First-principles data

crystal, space group, method, result
Ba₂PtCuAl₄, Amm2, r²SCAN, mean Bader basin volume (Ba) 29.1 Å³; mean Bader basin volume (Pt) 38.6 Å³; mean Bader basin volume (Cu) 27.0 Å³; mean Bader basin volume (Al) 17.2 Å³
La₂PtSn₄, Amm2, r²SCAN, mean Bader basin volume (La) 24.2 Å³; mean Bader basin volume (Pt) 26.2 Å³; mean Bader basin volume (Sn) 29.4 Å³
Ag2InAl2, P4/mbm, r²SCAN, mean Bader basin volume (Ag) 22.1 Å³; mean Bader basin volume (In) 22.3 Å³; mean Bader basin volume (Al) 14.0 Å³
ScHf₂Zr₄, R-3m, r²SCAN, mean Bader basin volume (Sc) 15.9 Å³; mean Bader basin volume (Hf) 23.9 Å³; mean Bader basin volume (Zr) 24.6 Å³
BaIn₃Bi, I4mm, r2SCAN+rVV10, mean Bader basin volume (Ba) 31.2 Å³; mean Bader basin volume (In) 30.2 Å³; mean Bader basin volume (Bi) 40.1 Å³
CaFeCoAs₂, I-4m2, r²SCAN, mean Bader basin volume (Ca) 14.0 Å³; mean Bader basin volume (Fe) 12.7 Å³; mean Bader basin volume (Co) 13.3 Å³; mean Bader basin volume (As) 24.0 Å³
MnFeRhGa, P-4m2, r²SCAN, mean Bader basin volume (Mn) 10.8 Å³; mean Bader basin volume (Fe) 12.1 Å³; mean Bader basin volume (Rh) 17.5 Å³; mean Bader basin volume (Ga) 12.6 Å³
GdThPd₂, Amm2, r²SCAN, mean Bader basin volume (Gd) 18.6 Å³; mean Bader basin volume (Th) 24.0 Å³; mean Bader basin volume (Pd) 26.1 Å³
Ca₂CuGe₆, Amm2, r²SCAN, mean Bader basin volume (Ca) 13.8 Å³; mean Bader basin volume (Cu) 15.4 Å³; mean Bader basin volume (Ge) 23.4 Å³
Pd₅TlSb, P4/mmm, r²SCAN, mean Bader basin volume (Pd) 17.5 Å³; mean Bader basin volume (Tl) 17.7 Å³; mean Bader basin volume (Sb) 18.1 Å³
RaPaO₂N, P4/mmm, r²SCAN, mean Bader basin volume (Ra) 27.2 Å³; mean Bader basin volume (Pa) 15.8 Å³; mean Bader basin volume (O) 14.6 Å³; mean Bader basin volume (N) 16.3 Å³
Sc₃PdO, I4/mcm, r²SCAN, mean Bader basin volume (Sc) 11.7 Å³; mean Bader basin volume (Pd) 34.7 Å³; mean Bader basin volume (O) 12.0 Å³
MnFeRh₄Ga₂, P4/mmm, r²SCAN, mean Bader basin volume (Mn) 10.0 Å³; mean Bader basin volume (Fe) 10.0 Å³; mean Bader basin volume (Rh) 16.5 Å³; mean Bader basin volume (Ga) 11.2 Å³
UIBr₂, Cmcm, r2SCAN+rVV10, mean Bader basin volume (U) 22.2 Å³; mean Bader basin volume (I) 43.4 Å³; mean Bader basin volume (Br) 31.9 Å³
Cs₈Sb₂Se, Immm, r2SCAN+rVV10, mean Bader basin volume (Cs) 41.1 Å³; mean Bader basin volume (Sb) 66.6 Å³; mean Bader basin volume (Se) 52.1 Å³
NdNiAl, P-62m, r²SCAN, mean Bader basin volume (Nd) 20.0 Å³; mean Bader basin volume (Ni) 22.2 Å³; mean Bader basin volume (Al) 15.5 Å³
La5Ge3P, P63/mcm, r²SCAN, mean Bader basin volume (La) 24.8 Å³; mean Bader basin volume (Ge) 37.5 Å³; mean Bader basin volume (P) 27.0 Å³
lanthanum tantalate (LaTaO₄), P2/c, r²SCAN, mean Bader basin volume (La) 17.6 Å³; mean Bader basin volume (Ta) 9.7 Å³; mean Bader basin volume (O) 13.9 Å³
MnAs₂O₇, P2₁, r2SCAN+U, mean Bader basin volume (Mn) 6.6 Å³; mean Bader basin volume (As) 7.7 Å³; mean Bader basin volume (O) 15.2 Å³
CoPt9Zn2, P4/mmm, r²SCAN, mean Bader basin volume (Co) 9.7 Å³; mean Bader basin volume (Pt) 16.3 Å³; mean Bader basin volume (Zn) 9.7 Å³
CrMn₂FeN, P4/mmm, r²SCAN, mean Bader basin volume (Cr) 11.7 Å³; mean Bader basin volume (Mn) 11.8 Å³; mean Bader basin volume (Fe) 15.7 Å³; mean Bader basin volume (N) 9.3 Å³
Sr₂La₂Cu₃FeO₁₀, Pbam, r2SCAN+U, mean Bader basin volume (Sr) 15.7 Å³; mean Bader basin volume (La) 17.4 Å³; mean Bader basin volume (Cu) 10.5 Å³; mean Bader basin volume (Fe) 6.9 Å³; mean Bader basin volume (O) 12.1 Å³
SmMg₂Cu₉, P6₃/mmc, r²SCAN, mean Bader basin volume (Sm) 17.7 Å³; mean Bader basin volume (Mg) 6.3 Å³; mean Bader basin volume (Cu) 15.8 Å³
Ba₃Ge₂As₄, C2/c, r2SCAN+rVV10, mean Bader basin volume (Ba) 29.3 Å³; mean Bader basin volume (Ge) 20.1 Å³; mean Bader basin volume (As) 38.0 Å³
BaAl₃Br₁₂, R3c, r2SCAN+rVV10, mean Bader basin volume (Ba) 26.5 Å³; mean Bader basin volume (Al) 5.3 Å³; mean Bader basin volume (Br) 41.1 Å³
Hf₂TiNi₂Pd₂As₄, Pm, r²SCAN, mean Bader basin volume (Hf) 13.4 Å³; mean Bader basin volume (Ti) 10.4 Å³; mean Bader basin volume (Ni) 12.8 Å³; mean Bader basin volume (Pd) 18.4 Å³; mean Bader basin volume (As) 20.4 Å³
CaNi₃(P₂O₇)₂, P2₁/c, r2SCAN+U, mean Bader basin volume (Ca) 12.6 Å³; mean Bader basin volume (Ni) 9.0 Å³; mean Bader basin volume (P) 2.8 Å³; mean Bader basin volume (O) 13.7 Å³
Na₄SrSb₂, R-3m, r2SCAN+rVV10, mean Bader basin volume (Na) 11.5 Å³; mean Bader basin volume (Sr) 22.8 Å³; mean Bader basin volume (Sb) 68.7 Å³
CuAuIn2Se4, I-42m, r2SCAN+rVV10, mean Bader basin volume (Cu) 15.2 Å³; mean Bader basin volume (Au) 27.2 Å³; mean Bader basin volume (In) 21.3 Å³; mean Bader basin volume (Se) 29.9 Å³
Cu₂HgGeTe₂Se₂, C2, r2SCAN+rVV10, mean Bader basin volume (Cu) 16.0 Å³; mean Bader basin volume (Hg) 27.3 Å³; mean Bader basin volume (Ge) 19.0 Å³; mean Bader basin volume (Te) 34.3 Å³; mean Bader basin volume (Se) 28.3 Å³
Cu₅AuZn₆, Cmmm, r²SCAN, mean Bader basin volume (Cu) 12.7 Å³; mean Bader basin volume (Au) 19.6 Å³; mean Bader basin volume (Zn) 12.2 Å³
LaCrAsO, P4/nmm, r²SCAN, mean Bader basin volume (La) 19.7 Å³; mean Bader basin volume (Cr) 13.8 Å³; mean Bader basin volume (As) 28.7 Å³; mean Bader basin volume (O) 13.3 Å³